Computed values

When wolframite InTaO4 (+6.75% [100]/[010] shear strain) is calculated with MACE-MPA-0 (machine-learned potential), the E_strain is 9.718 meV atom⁻¹ and the shear stress component is 3.808 GPa.